Simulation summary

Ti-O bond-breaking reaction in aqueous etching of Ti silicate by the F⁻ ion (cluster model Ti(OH)3-OSi(OH)3), 3 additional explicit water molecules, 1 M etchant, pathway in which the metal first binds the incoming group by LC-ωPBE-D3(BJ)/SMD//B3LYP-D4 (remark: this method missed its lab check; includes the metal's uptake of water; the metal may hold too few waters; forms with a further bridge, which can be much lower, were left out) => Gibbs free energy change from the separated reactants to the product complex at 25 °C 2.6 kJ mol⁻¹
amorphous indium-gallium oxide (1:1 In:Ga), O atom (bonded to 1 In and 2 Ga; 2.72 Å from the defect) at an O vacancy holding one H (charge +1; as H on metal; the missing O was bonded to 1 In and 2 Ga; nearest metals Ga at 1.8 Å, Ga at 2.2 Å, In at 2.5 Å, Ga at 2.8 Å and In at 3.6 Å) by HSE06 on r²SCAN geometries (remark: such values missed their lab check; a learned potential made the glass) => ¹⁷O quadrupolar coupling constant C_Q 5.11 MHz
a C dangling bond (backed by three Si, a C adatom on the hollow site) near the interface of SiO2 on the polar faces of 4H-SiC (model 4), 0.4 Å into the amorphous SiO2 from interface 1, the Si face, (0001), of 4H-SiC against SiO2 by TASK (remark: one site in one model; shallow levels aren't counted) => favored charge state with the Fermi energy at the 4H-SiC VBM 0.00 e, equilibrium defect charge with EF aligned to the bottom of the conduction band of 4H-SiC -1 e
amorphous phase of In-Ga-Zn-O with 5:1:3 cation stoichiometry, In atom (bonded to 6 O; 2.52 Å from the defect) at interstitial H (charge -1; as a hydroxyl; nearest metals In at 2.5 Å, In at 2.6 Å, In at 2.6 Å, In at 2.7 Å and Zn at 3.4 Å) by LAK on r²SCAN geometries (remark: such values missed their lab check, which had only other elements; a learned potential made the glass; it may ionize in a larger cell; metals trap two of the electrons, and in HSE06 such forms are almost never as stable as charge +1; includes a lasting rearrangement of the glass) => ¹¹⁵In quadrupole coupling C_Q (eQV_zz/h) 98 MHz
gaseous NO⁻, triplet, anion of: nitric oxide by ωB97X-D3(BJ) => zero-point energy 0.092 eV, harmonic wavenumber (ωe) 1484 cm⁻¹
cleavage of hydrogen from surface-bound CH3CHCH2, with CH3CHCH and H both staying adsorbed, on Al3Ti(110) terminated by aluminum by harmonic transition-state theory on optB88-vdW//rev-vdW-DF2 (remark: the same calculation in rev-vdW-DF2 missed its lab check on barriers) => decadic logarithm of the forward rate coefficient in s⁻¹ at 200 °C 5.3, decadic logarithm of the forward rate coefficient in s⁻¹ at 300 °C 6.7, decadic logarithm of the forward rate coefficient in s⁻¹ at 400 °C 7.7, log10(k_rev/s⁻¹) at 300 °C, per site at unit coverages 6.3, log10 of the reactive sticking coefficient at 300 °C -7.1
InGaZnO4 in P2/m, Rh atom occupying a Ga lattice site (RhGa), Ga and Zn ordered in rows, charge +1, spin 1/2, about Cs symmetry, nucleus: Ga with 5 O at 1.85 to 2.19 Å, 3.4 Å from the atom with the most spin, mean of 2 alike by HSE06 hybrid DFT => e²qQ/h for ⁶⁹Ga -13.3 MHz, asymmetry parameter η 0.80, spin-up minus spin-down electron count in the atom's Voronoi cell 0.010 electrons, local s-channel spin population (PAW-sphere projection) 0.004 electrons, spin-up minus spin-down p occupation in the atom's PAW sphere 0.007 electrons, integrated d spin density inside the atomic PAW sphere 0.003 electrons
gas-phase IrCl(CO)3 + BH3 ligand-exchange product complex before dissociation into IrH(CO)3 and BH2Cl, singlet state by PW6B95-D3(BJ)//ωB97X-D3(BJ) (remark: not checked against measurements) => enthalpy relative to the separated reactants at 298 K -97.7 kJ mol⁻¹
Ba-alloyed SrTiO3 perovskite with 4 Ba on the Sr sublattice per 8 formula units, one quasi-random cell, (001) film at -1% biaxial strain, space group P42mc by DD-PBE0 on r²SCAN+rVV10 geometries (remark: not checked against measurements; for one orientation of the dopants) => calculated energy band gap 3.3 eV
amorphous indium-zinc oxide (1:1 In:Zn), Zn atom (neighbours O at 1.95, 1.97, 1.97 and 2.21 Å; H at 1.83 Å; nearest metal Zn at 2.83 Å; 1.83 Å from the defect) at interstitial H (charge 0; as H on metal; nearest metals Zn at 1.8 Å, Zn at 1.8 Å, In at 2.9 Å, In at 3.0 Å and Zn at 3.2 Å) by LAK on r²SCAN geometries (remark: a learned potential made the glass; the structure isn't a minimum in HSE06; this form is never the stable one in HSE06) => l = 0 component of the spin population in the atom's PAW augmentation sphere -0.009 electrons, on-site p spin magnetisation within the PAW radius 0.003 electrons, d contribution to the atomic spin moment inside the PAW sphere 0.055 electrons
unsupported 5-cation-layer (111) slab cleaved from ferroelectric o-ZrO2 (Pca21), polar axis along c, N substituted for O on the positive face and F for O on the negative face, 1 of each per 46 Å² cell by r²SCAN+rVV10 (remark: not checked against measurements) => average Bader charge per cation in cation layer 1 from the P+ surface 2.63 e, average Bader charge per cation in cation layer 2 from the P+ surface 2.65 e, average Bader charge per cation in cation layer 3 from the P+ surface 2.68 e, average Bader charge per cation in cation layer 4 from the P+ surface 2.69 e, average Bader charge per cation in cation layer 5 from the P+ surface 2.67 e
H atom adsorbed on Mo(110) at a C6H6 precoverage of 1.1 nm⁻², A = 1.75 nm² by r²SCAN+rVV10//rev-vdW-DF2 (remark: the same calculation in rev-vdW-DF2 missed its lab check on clean surfaces; the clean surface's cell may differ in width) => ΔΔE_ads vs. clean surface (positive = weaker binding) -0.02 eV
rubidium-intercalated graphite (RbC8), crystal structure from r²SCAN, cell edges a, b, c in order of increasing length by r²SCAN with spin–orbit coupling => G/A (ballistic) across (001) 0.0752 ×10¹⁵ S/m², G/A (ballistic) across (100) 0.432 ×10¹⁵ S/m², G/A (ballistic) across (010) 0.411 ×10¹⁵ S/m², G/A (ballistic) across (110) 0.413 ×10¹⁵ S/m², G/A (ballistic) across (101) 0.423 ×10¹⁵ S/m², G/A (ballistic) across (011) 0.387 ×10¹⁵ S/m²
H at an interstitial site in amorphous In-Ga-Zn oxide (In:Ga:Zn = 1:4:1 at. ratio), averaged across samples by DD-PBE0 (remark: a learned potential made the glass; the activation energy is too high, to judge by measurements) => activation energy for long-range migration out of the deepest trap site, charge +1 1.49 eV
Nb2CS MAX phase in P63/mmc, r2SCAN structure by r²SCAN + Boltzmann transport with a constant relaxation time (remark: this method missed its lab check on Hall coefficients for a constant mean free path; a component's sign depends on the scattering that is assumed; so anisotropic that a polycrystal's value can lie far from the mean) => weak-field ordinary Hall coefficient at 295 K with the magnetic field along the a axis 0.415 ×10⁻¹⁰ m³/C, 295 K low-field ordinary Hall coefficient (B along c, electrons negative, holes positive) 1.34 ×10⁻¹⁰ m³/C, orientationally averaged weak-field ordinary Hall coefficient at 295 K 0.724 ×10⁻¹⁰ m³/C
amorphous phase of In-Ga-Zn-O with 1:1:4 cation stoichiometry, Ga atom (bonded to 4 O; 3.19 Å from the defect) at an O vacancy (charge +2; the missing O was bonded to 1 Ga and 3 Zn; nearest metals Zn at 1.8 Å, Zn at 2.3 Å, Zn at 2.3 Å, Ga at 2.3 Å and Ga at 3.2 Å) by HSE06 on r²SCAN geometries (remark: such values missed their lab check; a learned potential made the glass; includes a lasting rearrangement of the glass) => nuclear quadrupole coupling constant C_Q of ⁷¹Ga 12.7 MHz